According to SG4, the (11-20) surface of Co4ZnGa3 (space group R-3m) (10.0 Å film) (remark: doubtful: it includes the strain energy of another functional's geometry) has a surface energy of 2.09 J/m².
At the DFT-PBEsol level, a (100)-oriented surface of Sc₂PdCu₂ intermetallic (space group #139) (9.9 Å thick film) shows a surface energy of 1.87 J/m².
At the DFT-PBEsol level, a (010)-oriented surface of tin selenide (Sn₅Se₄) (space group #14) (8.5 Å thick film) shows a surface energy of 0.39 J/m².
At the r2SCAN+D3(BJ)+SOC level, a (010)-oriented surface of La₅Ag₄ intermetallic (space group #12) (6.0 Å thick film) (remark: doubtful: it includes the strain energy of another functional's geometry) shows a surface energy of 0.99 J/m².
At the HISS level, a (010)-oriented surface of francium lead antimonide (FrPbSb) (space group #12) (9.2 Å thick film) (remark: doubtful: it includes the strain energy of another functional's geometry) shows a surface energy of 0.30 J/m².
According to HSEsol+SOC, a (010)-oriented surface of indium gallium telluride (InGaTe₃) (space group #14) (8.1 Å thick film) (remark: doubtful: it includes the strain energy of another functional's geometry) has a surface energy of 0.15 J/m².
At the r2SCAN+SOC level, a (001)-oriented surface of hafnium tantalum germanide (Hf₂TaGe₆) (space group #21) (20.7 Å thick film) (remark: doubtful: it includes the strain energy of another functional's geometry) shows a surface energy of 1.68 J/m².
At the r2SCAN+rVV10 level, a (110)-oriented surface of NbNi₂Al intermetallic (space group #123) (17.6 Å thick film) shows a surface energy of 2.40 J/m².
At the LAK level, the (11-20) surface of MgCdSe2 (space group R-3m) (5.9 Å film) (remark: doubtful: it includes the strain energy of another functional's geometry) shows a surface energy of 0.74 J/m².
At the DFT-r2SCAN level, a (010)-oriented surface of tin oxide (SnO) (space group #19) (13.6 Å thick film) shows a surface energy of 0.54 J/m².
According to DFT-PBEsol, a (112̄0)-oriented surface of rubidium gold silicide (RbAu₃Si) (space group #160) (13.6 Å thick film) has a surface energy of 0.59 J/m².
According to DFT-PBEsol, the (010) surface of Ca6AgGa5 (space group Cmmm) (23.0 Å film) has a surface energy of 0.82 J/m².
According to PET-MAD-S 1.6 (machine-learned potential), a (001)-oriented surface of tungsten mercury thallium fluoride (WHg₂TlF₆) (space group #71) (9.7 Å thick film) has a surface energy of 0.08 J/m².
According to DFT-r2SCAN, a (001)-oriented surface of TiAu₂Zn₂ intermetallic (space group #63) (8.6 Å thick film) has a surface energy of 1.33 J/m².
At the EAM (force field) level, the (100) surface of AgAl (space group P4/nmm) (5.7 Å film) shows a surface energy of 1.07 J/m².
At the r2SCAN+SOC level, a (001)-oriented surface of niobium platinum germanide (NbPtGe) (space group #62) (11.2 Å thick film) (remark: doubtful: it includes the strain energy of another functional's geometry) shows a surface energy of 1.86 J/m².
According to SevenNet-l3i5 (machine-learned potential), the (001) surface of Ca4IrPt (space group C2/c) (7.8 Å film) has a surface energy of 0.53 J/m².
At the DFT (LDA) level, the Ti₄GaC₂S (112̄0) surface (space group #187) (7.8 Å thick film) (remark: doubtful: it includes the strain energy of another functional's geometry) shows a surface energy of 2.72 J/m².
At the GAM level, a (110)-oriented surface of Co₂PdAl₃ intermetallic (space group #123) (7.9 Å thick film) (remark: doubtful: it includes the strain energy of another functional's geometry) shows a surface energy of 2.31 J/m².
At the DFT-PBEsol level, the (001) surface of Pt6Ni2Al (space group C2/m) (7.7 Å film) shows a surface energy of 2.48 J/m².
According to DFT-r2SCAN, a (001)-oriented surface of sodium aluminum selenide (NaAlSe₂) (space group #12) (16.9 Å thick film) has a surface energy of 0.48 J/m².
According to r2SCAN+D3(BJ), the YNbN₂O (010) surface (space group #26) (18.5 Å thick film) has a surface energy of 1.22 J/m².
According to optB88-vdW, a (110)-oriented surface of Hf₃TaRh₂ intermetallic (space group #123) (6.9 Å thick film) (remark: doubtful: it includes the strain energy of another functional's geometry) has a surface energy of 2.18 J/m².
At the r2SCAN+SOC level, a (101)-oriented surface of MoAl₄ intermetallic (space group #87) (12.4 Å thick film) (remark: doubtful: it includes the strain energy of another functional's geometry) shows a surface energy of 1.69 J/m².